r2SCAN+rVV10 gives the reaction Ge-H* + ZnEt2 → Ge-ZnEt* + C2H6 (ligand exchange on a hydrogen-ended surface) on Ge(100)-(2×1), with one H on each dimer atom (1.28 nm² cell) a r(Zn-Ge), bond formed, in the product geometry of 2.36 Å.